First-principles data

| formula | case | theory | remark | mean energy of the Ti d level in the conduction band relative to the VBM [eV] | bottom of the Ti d level in the conduction band, measured from the valence band maximum [eV] | upper edge of the Ti d level in the conduction band relative to the VBM [eV] | occupancy of the Ti d level in the conduction band [%] | degree of localisation on Ti of the Ti d level in the conduction band [%] |
|---|---|---|---|---|---|---|---|---|
| titanium-doped germanium (Fd-3m) with a substitutional dopant concentration of 3.4×10²⁰ cm⁻³ (0.781 at.%) | periodically repeated neutral dopants, lattice constants fixed at the undoped r2SCAN values, no SOC, L-point conduction band edge | r2SCAN | not checked against measurements | 0.790 | 0.48 | 1.52 | 0.0 | 61 |